Computed values

Q: What does ωB97M-V//r2SCAN+rVV10 give for the reaction Zr* + 4 F* + 4 Hhfac(g) → Zr vacancy + Zr(hfac)4(g) + 4 HF(g) at a top Zr atom (originally bonded to 6 F) on β-ZrF4(100) (1.54 nm² cell) (remark: r2SCAN+rVV10 missed its lab check on which materials etch)?
A: The energy change of the overall reaction per etched atom is 2.70 eV.

Task: estimate the rev-vdW-DF2//r2SCAN+rVV10 result for the reaction Al* + 3 F* + 2 HCOOH(g) → AlF(HCOO)2(g) + 2 HF(g) at the added Al atom (originally bonded to 5 F) on α-AlF3 (01-12) surface with one additional AlF3 unit on it (1.92 nm² slab cell) (remark: r2SCAN+rVV10 missed its lab check on which materials etch).
Answer: energy change of the overall reaction per etched atom 2.77 eV